First-principles data

niobium disilicide (NbSi2) (P6222), Ta atom occupying a Nb lattice site, chemical potentials bounded by the elemental phases or spontaneous vacancy formation, competing compounds not considered / RPBE on r2SCAN geometries (remark: not checked against measurements) / solution energy of Ta under Nb-rich conditions, relative to bulk Ta: 0.23 eV / solution energy of Ta under Si-rich conditions, relative to bulk Ta: -1.35 eV
Al(CH3)2Cl2_ads + Cu_ads → Al(CH3)Cl2_ads + Cu(CH3)_ads on the θ-CuAl2(101) surface terminated by both Al and Cu / optB88-vdW//rev-vdW-DF2 (remark: the same calculation in rev-vdW-DF2 missed its lab check; a lower path, on which other bonds change too, may exist) / E_a relative to separately adsorbed reactants: 1.13 eV
an O vacancy with added H near the interface of SiO2 on Si0.75Ge0.25(001) strained to Si, 0.3 Å into the Si0.75Ge0.25 from interface 1 / TASK (remark: one site in one model; shallow levels aren't counted) / charge state with minimum formation energy at the Si0.75Ge0.25 VBM: 1 e / stable charge state for the Fermi level at the Si0.75Ge0.25 conduction band minimum: -1 e
hydroxylated α-Al2O3(0001), with 15.3 bridging OH per nm², surface O atom (bonded to H and 2 Al, and to Hf of the adsorbate; donating 2 H bonds to O; 0.1 Å above the adsorbate-free surface's top heavy atom) beside the adsorbed product of the step O-H* + HfI4 → O-HfI3* + HI, coverage 0.73 per nm² / PBEsol ΔSCF on r2SCAN+rVV10 geometries (remark: its lab check passed, but had no case like this; the product may have lower forms) / O 1s core ionization energy (relative to the vacuum level of the surface with no adsorbate, calibrated using one experimental peak): 535.94 eV / oxygen 1s core-electron binding energy shift (ΔCEBE) from the same level in the substrate: 1.60 eV
ordered Hf0.5Zr0.5O2 (Pc), complex of the H interstitial and an Al atom occupying a Hf lattice site, polar orthorhombic phase, Hf and Zr in alternate (001) planes, charge -1, spin 1/2, about C1 symmetry, nucleus: Zr with 7 O at 2.04 to 2.31 Å, 3.55 Å from the atom with the most spin / HSE06 hybrid DFT (remark: this charge is never the stable one) / local spin population from Voronoi analysis: 0.006 electrons / spin-up minus spin-down s occupation in the atom's PAW sphere: 0.002 electrons / atomic d spin population ρ_d (PAW sphere): 0.004 electrons
amorphous In-Ga-Zn oxide (In:Ga:Zn = 1:4:1), Ga atom (bonded to 4 O; 3.83 Å from the defect) at interstitial H (charge +1; as a hydroxyl; nearest metals Zn at 2.5 Å, Ga at 2.5 Å, Ga at 2.6 Å, Zn at 2.6 Å and Ga at 2.7 Å) / LAK on r2SCAN geometries (remark: such values missed their lab check; a learned potential made the glass) / ⁷¹Ga quadrupolar coupling constant C_Q: 19.4 MHz
gaseous GaMe2I, name: iododimethylgallium / binary-encounter-Bethe (BEB) theory on G0W0 levels//ωB97X-D3(BJ) (remark: this method missed its lab check) / peak total electron-impact ionisation cross-section: 15.2 Å²
4H-carborundum, Ta atom occupying a C lattice site, polytype 4H, site C(k), defect charge +3, Ta off-site after relaxation, similar to interstitial + adjacent vacancy, free-carrier scattering excluded, 1E20 defects/cm3, temperature 300 K, relaxation-time approx. / PBEsol (partly with r2SCAN force constants) + T-matrix and Boltzmann transport (remark: the same calculation in r2SCAN missed its lab check on dopants that give free carriers; the defect's scattering is probably a little low; from a small supercell, whose images affect the defect strongly) / frequency at which the cumulative κ_L reaches 50% of its total: 2.0 THz / cutoff phonon mean free path for 50% accumulation of κ_lat: 1100 nm
β-gallium sesquioxide, complex of a Li atom occupying a Ga lattice site and a Fe atom occupying a Ga lattice site, charge -1, spin 2, on the Ga site with 4 O at a mean 1.84 Å and the Ga site with 6 O at a mean 2.00 Å, about C1 symmetry, nucleus: O with 2 Ga at 1.86 to 1.94 Å and 1 Fe at 1.95 Å, 1.95 Å from the atom with the most spin / r2SCAN on HSE06 geometries / ¹⁷O quadrupolar coupling constant C_Q: 4.25 MHz / local spin population from Voronoi analysis: 0.160 electrons
wurtzite gallium mononitride, complex of a P atom occupying a N lattice site and a Fe atom occupying a Ga lattice site, charge -1, spin 2, about Cs symmetry, nucleus: Ga with 4 N at 1.90 to 1.96 Å, 3.22 Å from the atom with the most spin, mean of 2 alike / PBEsol on HSE06 geometries / ⁶⁹Ga quadrupolar coupling constant C_Q: -11.7 MHz / local spin population from Voronoi analysis: 0.011 electrons
TaP (I41md), free-standing 1.57 nm diameter [110] nanowire, 58 atoms per repeat, as Ta29P29 / RPBE on rescaled r2SCAN geometries (remark: partly reconstructed from the ideal cut) / Fermi-level DOS per atom: 0.464 states/(eV atom)
interstitial H in amorphous Ga-Zn oxide (Ga:Zn = 5:1), 174-atom sample no. 5 / r2SCAN + transition-state theory (remark: a learned potential made the glass; the activation energy is too high, to judge by measurements) / log10 D_0 (cm²/s), q = +1, 100–400 °C: -1.9
an O vacancy with 2 N in place of 2 O beside it near the interface of amorphous SiO2 on amorphous InGaZnO4, 2.2 Å into the amorphous InGaZnO4 from interface 1 / HSE06 hybrid DFT (remark: one site in one model; shallow levels aren't counted) / equilibrium charge state for E_F = E_VBM of a-InGaZnO4: 2 e / stable charge state at the CBM of amorphous InGaZnO4: 0.00 e
tungsten on the hafnium site near the a-HfO2/1L-WSe2 interface, 7-coordinated site (all O) in amorphous HfO2, 5.9 Å away from interface 1 / HISS (remark: one site in one model; not converged with the cell's size; the same calculation in HSE06 missed its lab check) / Hubbard U of the defect level, U_eff, with q = 0 as the middle charge state: 1.81 eV
NiCl2 adsorbed on Ni(111) / rev-vdW-DF2 (remark: this method missed its lab check) / adsorption energy E_ads (negative = bound): -3.18 eV / formation energy, ΔE_form, using solid Ni, HCl gas and H2 gas as references: -1.75 eV
ferroelectric orthorhombic hafnium(IV) oxide, complex of an O-site vacancy and a Ti atom occupying a Hf lattice site, charge -1, spin 1/2, on the O site with 4 Hf at a mean 2.18 Å, about C1 symmetry, nucleus: O with 1 Ti at 2.09 Å and 3 Hf at 2.15 to 2.27 Å, 2.09 Å from the atom with the most spin / PBEsol on HSE06 geometries (remark: the electron may be partly the host's own) / ¹⁷O isotropic hyperfine coupling constant: 2.38 MHz / ¹⁷O dipolar hyperfine coupling T (A∥ = a_iso + 2T): -1.91 MHz / local spin population from Voronoi analysis: 0.016 electrons